First-principles data

## In3Zr4N3 (R-3m), (0001) surface
r2SCAN results
barrier to splitting gaseous H2 in r2SCAN: 0.81 eV
transition-state energy for splitting H2 in r2SCAN: 0.81 eV
energy of H2's fragments side by side in r2SCAN: 0.02 eV

## Al₄Fe₈U (I4/mmm, no. 139), (110)-oriented surface
r2SCAN results
remark: on (110), nearest to Fe
barrier to splitting gaseous H2 in r2SCAN: 0.17 eV
energy of H2's fragments side by side in r2SCAN: -0.99 eV
transition-state energy for splitting H2 in r2SCAN: 0.17 eV